| compound | space group | functional | result |
|---|---|---|---|
| KSnP | R3m | r²SCAN+rVV10 | magnetization M 0.00 μB/atom |
| BaMg₂P₂ | P3̄m1 | rev-vdW-DF2 | formation energy -1.01 eV per atom |
| SrAl2C2 | P-3m1 | HSE06 | mean atomic volume 14.0 Å³ per atom |
| lanthanum monochloride | R3̄m | r2SCAN | shear elastic modulus 10 GPa; Young's modulus (Y) 24 GPa |
| Ca₅As₃H | P6₃/mcm | r²SCAN+rVV10 | magnetization M 0.00 μB/atom |
| ThPtAsN | P4/nmm | r2SCAN | magnetization M 0.00 μB/atom |
| V4O4(OH) | P1 | r²SCAN+U | mean atomic volume 9.7 Å³ per atom |
| CsTcBr3 | Pm-3m | HSE06 | theoretical band gap 2.71 eV |
| Ba3P14 | C2 | DD-RSH-CAM with spin-orbit coupling | theoretical band gap 2.26 eV |
| Rb2KAlF6 | I-4 | HSE06 | theoretical band gap 8.34 eV |
| Na2HgSnTe4 | I-42m | HSE06 | theoretical smallest direct band-gap energy E_g,dir 1.02 eV; density 5.76 g/cc; energy above the convex hull of competing phases 28 meV/atom |
| cobaltic fluoride | C222₁ | a study of an altermagnet's splitting in HSE06 (with r²SCAN+U's k-mesh correction) | HSE06 mean altermagnetic band splitting 0.044 eV |